| Crystal | Theory | Remark | 0 K thermochemical limit for the reaction [eV] |
|---|---|---|---|
| the gas-phase dissociative ionization e⁻ + Mg(EtCp)F → MgF + EtCp⁺ + 2 e⁻ | B2GP-PLYP-D3(BJ)//ωB97X-D3(BJ) | not checked against measurements; a ground state's spin is unsure | 11.27 |
| gas-phase ion-pair formation e⁻ + MgPh2 → MgPh⁺ + Ph⁻ + e⁻ | PBE0-D3(BJ)//ωB97X-D3(BJ) | not checked against measurements | 8.62 |